First-principles data

Compound; Space group; Functional; Density [g/cm³]; Energy above competing phases [meV/atom]
BaMgMo3O8; P63mc; r2SCAN+U; 4.95; 208